First-principles data

| Formula | Symmetry | Method | Bulk elastic modulus [GPa] |
|---|---|---|---|
| LaH2Br | R-3m | rVV10 | 36 |
| Cu2Ir | C2/m, no. 12 | SevenNet-0 (machine-learned potential) | 195 |
| Al3Ni2Ta | P4/mmm, no. 123 | PET-OMat-S (machine-learned potential) | 159 |
| AgBaCl6 | R-3m, no. 166 | PET-MAD-S 1.6 (machine-learned potential) | 29 |
| MoS6Se2Sn3 | C2/m, no. 12 | PET-OMat-S (machine-learned potential) | 32 |
| BrHOSr | P63mc, no. 186 | HSEsol+SOC | 38 |
| Co2Cu3Ti3 | P-62m, no. 189 | GGA-PBEsol | 163 |
| Cu5Nb | F-43m, no. 216 | GGA-PBEsol | 180 |
| K2TlAsI6 | R3 | GGA-PBEsol | 14 |
| AuNi2Pb | P4/mmm, no. 123 | GGA-PBEsol | 152 |
| Cs2OP2S5 | Imm2, no. 44 | GGA-PBEsol | 9 |
| ZrTi2CuN | P4/mmm | PET-OMAD-S (machine-learned potential) | 158 |